First-principles data

Calculations on tetragonal In2AsN in P-4m2 with BLYP yield a highest zone-centre vibration of the computed cell of 366.9 cm⁻¹ and an energy of mixing from InAs and InN in the F-43m structure of 200.0 meV/atom.

Calculations on defect chalcopyrite ZnGa2Te4 in I-4 with PBEsol yield a highest zone-centre vibration of the computed cell of 213.9 cm⁻¹.

With r2SCAN, we obtain for monoclinic Li3PSeS3 in Cm a highest zone-centre vibration of the computed cell of 533.4 cm⁻¹ and an energy of mixing from Li3PS4 and Li3PSe4 in the I-42m structure of 2.675 meV/atom.

With MACE-MPA-0 (machine-learned potential), we obtain for monoclinic ScInGa2Al4O12 in Pm a highest zone-centre vibration of the computed cell of 794.5 cm⁻¹ and an energy of mixing from ScGaAl2O6 and InGaAl2O6 in the Pm structure of -0.111 meV/atom.

Calculations on monoclinic MgAlSi4 in P2/m with PBEsol yield a highest zone-centre vibration of the computed cell of 442.8 cm⁻¹.

With MACE-MPA-0+D3(BJ) (machine-learned potential), we obtain for monoclinic Zr2GeSi3O12 in P2 a highest zone-centre vibration of the computed cell of 1029 cm⁻¹.

Calculations on monoclinic TiSiCO6 in P2 with MACE-MPA-0 (machine-learned potential) yield a highest zone-centre vibration of the computed cell of 1106 cm⁻¹.

With PET-MAD-S 1.6+D3(BJ) (machine-learned potential), we obtain for monoclinic CaPbI4 in P2/m a highest zone-centre vibration of the computed cell of 196.0 cm⁻¹ and an energy of mixing from PbI2 and CaI2 in the P-3m1 structure of -4.127 meV/atom.

Calculations on ScAlN2 in P4/mmm with PBEsol yield a highest zone-centre vibration of the computed cell of 630.3 cm⁻¹ and an energy of mixing from ScN and AlN in the Fm-3m structure of 184.3 meV/atom.

Calculations on tetragonal Ba2CaPbTi4O12 in I4mm with SevenNet-0 (machine-learned potential) yield a highest zone-centre vibration of the computed cell of 810.7 cm⁻¹ and an energy of mixing from BaPbTi2O6 and BaCaTi2O6 in the P4mm structure of 2.022 meV/atom.

With MACE-MPA-0 (machine-learned potential), we obtain for orthorhombic NbWTi2O8 in Immm a highest zone-centre vibration of the computed cell of 629.8 cm⁻¹ and an energy of mixing from WTiO4 and NbTiO4 in the Cmmm structure of 2.087 meV/atom.

Calculations on θ-Al2O3 in C2/m with SevenNet-0 (machine-learned potential) yield a highest zone-centre vibration of the computed cell of 793.6 cm⁻¹.

Calculations on K2La2ZrSn3O12 in I4mm with SevenNet-0 (machine-learned potential) yield a highest zone-centre vibration of the computed cell of 769.7 cm⁻¹.

With MACE-MPA-0 (machine-learned potential), we obtain for orthorhombic Ba2Sr2IrRhO8 in Amm2 a highest zone-centre vibration of the computed cell of 596.9 cm⁻¹.

With SevenNet-l3i5 (machine-learned potential), we obtain for orthorhombic TiV2NbO8 in Pmmm a highest zone-centre vibration of the computed cell of 711.1 cm⁻¹.

With PET-MAD-S 1.6 (machine-learned potential), we obtain for Cs2PbSnBr2Cl4 in I4/mmm a highest zone-centre vibration of the computed cell of 246.9 cm⁻¹.

With SevenNet-0 (machine-learned potential), we obtain for monoclinic Ba3SrMg2P3Cl3 in Cm a highest zone-centre vibration of the computed cell of 426.4 cm⁻¹.

Calculations on In4SbAs3 in P-43m with WC (remark: doubtful) yield a highest zone-centre vibration of the computed cell of 202.5 cm⁻¹.

With PBEsol, we obtain for tetragonal InAl3As4 in I-42m a highest zone-centre vibration of the computed cell of 366.0 cm⁻¹.

Calculations on Pb4TeSe3 in Pm-3m with MACE-MPA-0 (machine-learned potential) yield a highest zone-centre vibration of the computed cell of 86.16 cm⁻¹ and an energy of mixing from PbSe and PbTe in the Fm-3m structure of 29.99 meV/atom.

Calculations on CuAu-ordered Ga2PAs in P-4m2 with SevenNet-0 (machine-learned potential) yield a highest zone-centre vibration of the computed cell of 314.8 cm⁻¹.

Calculations on orthorhombic Rb2K2SeS4 in Cmm2 with MACE-MPA-0 (machine-learned potential) yield a highest zone-centre vibration of the computed cell of 294.6 cm⁻¹ and an energy of mixing from Rb4SeS4 and K4SeS4 in the P-43m structure of 2.957 meV/atom.

With r2SCAN, we obtain for Nb6SnPb in Pm-3 a highest zone-centre vibration of the computed cell of 197.1 cm⁻¹ and an energy of mixing from Nb3Sn and Nb3Pb in the Pm-3n structure of -1.455 meV/atom.

With SevenNet-0+D3(BJ) (machine-learned potential), we obtain for tetragonal Cs2InAlBr2Cl4 in I4/mmm a highest zone-centre vibration of the computed cell of 357.5 cm⁻¹.

Calculations on AgCl in F-43m with revPBE yield a highest zone-centre vibration of the computed cell of 188.5 cm⁻¹.

With r2SCAN, we obtain for tetragonal Be2SeS in P-4m2 a highest zone-centre vibration of the computed cell of 647.2 cm⁻¹ and an energy of mixing from BeSe and BeS in the F-43m structure of 15.78 meV/atom.

With PET-OMat-S (machine-learned potential), we obtain for cubic Si5Ge3 in P-43m a highest zone-centre vibration of the computed cell of 456.3 cm⁻¹ and an energy of mixing from Ge and Si in the Fd-3m structure of 21.33 meV/atom.

Calculations on HfZrTi2O8 in I-4m2 with PBE yield a highest zone-centre vibration of the computed cell of 883.7 cm⁻¹ and an energy of mixing from ZrTiO4 and HfTiO4 in the I41/amd structure of 0.184 meV/atom.

Calculations on trigonal Cs3CdPb2F9 in P-3m1 with PET-MAD-S 1.6+D3(BJ) (machine-learned potential) yield a highest zone-centre vibration of the computed cell of 442.2 cm⁻¹ and an energy of mixing from CsPbF3 and CsCdF3 in the Pm-3m structure of -2.826 meV/atom.

Calculations on orthorhombic Ge2N2O in Cmc21 with LDA yield a highest zone-centre vibration of the computed cell of 906.3 cm⁻¹.

Calculations on Pb2TeS in P4/mmm with r2SCAN yield a highest zone-centre vibration of the computed cell of 99.71 cm⁻¹.

Calculations on trigonal LaScO3 in P3m1 with PBE yield a highest zone-centre vibration of the computed cell of 660.6 cm⁻¹.